DFT results

r²SCAN run on trigonal LaAl2Si2 [P-3m1, No. 164], point defect Al_{Si}⁰, simulation box of 45 atoms finished: DOS within ~0.4 eV of EF = 0.318 states/eV per atom
PET-MAD-S 1.6+D3(BJ) (machine-learned potential) run on monoclinic Cu2HfS3 [C2/m, No. 12] (remark: without LO-TO splitting) finished: maximum zone-center phonon frequency (no LO-TO splitting) = 370 1/cm
r2SCAN+rVV10 run on orthorhombic Sc2WBiO8(010) surface [Cmmm, No. 65], t_film = 10.3 Å finished: work function φ = 6.02 eV
r²SCAN run on hexagonal RbAuTe [P6_3/mmc, No. 194], point defect As_{Te}, site fraction 1/8 (remark: doubtful) finished: cell spin magnetic moment = 0.241 Bohr magnetons, maximum spin magnetic moment on a single atom = 0.022 Bohr magnetons
PBEsol+DMFT run on cubic BaFeO3, point defect Se_{O}, 16.7% Se doping finished: largest screened d-shell local moment in the paramagnetic phase = 4.001 Bohr magnetons, instantaneous d-shell moment (maximum over sites) = 4.116 Bohr magnetons
HSE06+D3 run on orthorhombic MoSSe [Pmmn, No. 59], nanosheet, number of layers: 2 finished: calculated Eg^dir = 2.019 eV
SCAN+rVV10 run on Ca2HgI4 [R-3m], sheet, 1 layer finished: formation energy from the elements = -1.70 eV atom⁻¹
DD-RSH-CAM run on monoclinic BaZrWN4 [P2_1/m, No. 11], point defect W_{Zr}⁰, simulation box of 28 atoms (remark: doubtful) finished: calculated largest Eg near the Fermi energy = 1.615 eV